{"formula": "N₂OTi₂", "sg": "Cmc2₁", "xc": "SevenNet-0+D3(BJ) (machine-learned potential)", "G_VRH [GPa]": 24.52, "Young's modulus (Voigt–Reuss–Hill average) [GPa]": 60.69, "Poisson's ratio (Voigt–Reuss–Hill average)": 0.238, "polycrystalline longitudinal sound velocity [km/s]": 4.852, "vt (polycrystal) [km/s]": 2.846, "Debye characteristic temperature from elastic data [K]": 378.1}
{"formula": "zinc-blende aluminum antimonide", "experiment": "shear modulus = 31.1 GPa (zincblende, isotropic polycrystal average), Young's modulus = 79.4 GPa (zincblende, isotropic polycrystal average), C11 = 89.39 GPa (sphalerite, 300 K, ultrasonic wave propagation), C12 = 43.41 GPa (zinc blende, 300 K), C44 = 40.76 GPa (zinc blende, 300 K), Poisson's ratio = 0.26 (polycrystal, 298 K)", "xc": "PET-OMat-S (machine-learned potential)", "G_VRH [GPa]": 28.39, "Young's modulus (Voigt–Reuss–Hill average) [GPa]": 71.44, "C11 [GPa]": 75.28, "C12 [GPa]": 36.28, "C44 [GPa]": 36.51, "Poisson's ratio (Voigt–Reuss–Hill average)": 0.258}